Simulation summary

| formula | system | method | remark | Hf 4f7/2 core-level binding energy (CLBE, from the surface's pre-adsorption vacuum level, aligned to one measured peak) [eV] |
|---|---|---|---|---|
| clean β-Si3N4(0001) slab | Hf atom (bonded to 4 Cl, and to 3 N of the surface) of intact adsorbed HfCl4, coverage 0.67 per nm² | HSE06 ΔSCF on r2SCAN+rVV10 geometries | its lab check passed, but had no case like this; the surface is metastable, as it has a lower form; partly dissociated, with a bond stretched by over 18%; its calibration, in a metal, may not carry over; less sure, as electrons probably drifted into a level that the hole pulls down; less sure for a transition metal in a compound | 22.55 |
| dehydrated amorphous SiO2 with strained, exposed Si sites and 1.4 free OH/nm² | Hf atom (bonded to 4 F, and to 3 O of the surface) of intact adsorbed HfF4, coverage 0.69 per nm² | r2SCAN ΔSCF on r2SCAN+rVV10 geometries | its lab check passed, but had no case like this; one small patch, and a learned potential made the glass; the surface is metastable, as it has a lower form; partly dissociated, with a bond stretched by over 18%; its calibration, in a metal, may not carry over; at best metastable, as a reacted form is lower; less sure for a transition metal in a compound | 23.81 |
| surface-fluorinated (-111)-oriented monoclinic HfO2 (fluorine areal density 18.3 nm⁻²) | surface Hf atom (bonded to 3 O and 5 F, and to N of the adsorbate; 1.6 Å below the adsorbate-free surface's top heavy atom) beside intact adsorbed Hf(NMe2)4, coverage 0.76 per nm² | PBEsol ΔSCF on r2SCAN+rVV10 geometries | its lab check passed, but had no case like this; the surface is metastable, as it has a lower form; its calibration, in a metal, may not carry over; a bond of the surface opens; less sure for a transition metal in a compound | 24.54 |
| Si(111):H with a single H on every topmost Si atom | Hf atom (in Cl3Hf; bonded to 3 Cl, and to Si of the surface) of the adsorbed product of the step Si-H* + HfCl4 → Si-HfCl3* + HCl, coverage 0.87 per nm² | PBEsol ΔSCF on r2SCAN+rVV10 geometries | its lab check passed, but had no case like this; its calibration, in a metal, may not carry over; the product may have lower forms; less sure, as electrons probably drifted into a level that the hole pulls down; less sure for a transition metal in a compound | 21.45 |